First-principles data

PBEsol predicts that a neutral Al vacancy (site 5 of 6) in Ta2NbWAl12 (space group Pmmm) (32-atom cell) has a mean outward shift of the defect site's first shell of neighbours of -0.037 Å and a largest shift of a host atom of 0.076 Å.
PET-OMat-S+D3(BJ) (machine-learned potential) gives neutral V_S (site 3 of 3) in trigonal TiSnS3Se (space group P3m1) (24-atom cell, from the pure elements) a formation energy of 2.40 eV.
r²SCAN gives the (11-20) face of hexagonal Ni2SbAs (space group P-6m2) (7.5 Å film) a work function of 4.87 eV.
PBEsol predicts that neutral Cu_i in trigonal Al2Cu (space group P-3m1) (under +2% of biaxial strain in the (0001) plane ({111} on the underlying cubic axes), 27-atom cell, Al-rich) (remark: doubtful) has a formation energy of 1.60 eV.
AM05 predicts that monoclinic Ge3SnSi2N8 (space group Pm) (remark: doubtful: it includes the strain energy of another functional's geometry) has an energy of mixing from Ge3Si3N8 and Ge3Sn3N8 in the P-6 structure of 57.39 meV/atom.
PBE gives the (001) face of orthorhombic WPt (space group Pmma) (5.0 Å film) a density of states within about 0.2 eV of the Fermi level of 0.787 states/eV per atom.
PBEsol predicts that the (110) face of orthorhombic TiSnSe4 (space group Imma) (10.4 Å film) has an electron affinity of 5.27 eV.
HSE06 predicts that a (001) film of Cu2S (about 8 Å thick) has an electron affinity of 3.10 eV.
vdW-DF-cx gives In_Ge (next to 5 Ge and 5 W) in orthorhombic WGeSi (space group Amm2) (1 in 8) a density of states within about 0.4 eV of the Fermi level of 0.235 states/eV per atom.
PBE predicts that the (110) face of orthorhombic ZrSnS4 (space group Imma) (7.6 Å film) has an electron affinity of 5.14 eV.
PBEsol gives neutral V_Al in orthorhombic Ga3AlP4 (space group Pmm2) (32-atom cell) a mean outward shift of the defect site's first shell of neighbours of -0.148 Å and a largest shift of a host atom of 0.159 Å.
PBE gives rhombohedral Cd5S3Se2 (space group R3m) a lattice constant a of 4.269 Å, a lattice constant c of 52.35 Å, a density of 4.921 g/cm³, a mean distance to the nearest neighbour of 2.590 Å and a shortest distance between two atoms of 2.566 Å.
PBEsol predicts that Co substituting for V in C15 ZrV2 (space group Fd-3m) (1 in 16) has a substitution energy of -1.54 eV.
LDA predicts that neutral Se_Sn in trigonal Cd2SnSe3 (space group P-3m1) (24-atom cell, from the pure elements) (remark: doubtful: it includes the strain energy of another functional's geometry) has a formation energy of 1.72 eV.
SevenNet-l3i5 (machine-learned potential) gives monoclinic Ti3CuAl2 (space group P2/m) a formation energy of -0.33 eV/atom.
MACE-MPA-0 (machine-learned potential) gives a neutral O interstitial in SnSiGe2 (space group P-4m2) (32-atom cell, from the pure elements) a formation energy of -2.37 eV.